At the HSE06 hybrid DFT level, interstitial O near the a-Al₂O₃/a-InGa₃Zn₂O₈ interface (d = 2.9 Å from interface 2 into a-Al₂O₃, bonding: 2 O (q = +2), 3 Al (q = -2)) (remark: one site in one model; the glass itself may hold the carrier; this method missed its lab check) shows an Et − Ev (0/-2), a-InGa₃Zn₂O₈ of 2.28 eV, an EC − Et (0/-2, a-InGa₃Zn₂O₈) of 0.58 eV, an Et − Ev (0/-2), a-Al₂O₃ of 1.96 eV and an EC − Et (0/-2, a-Al₂O₃) of 3.48 eV.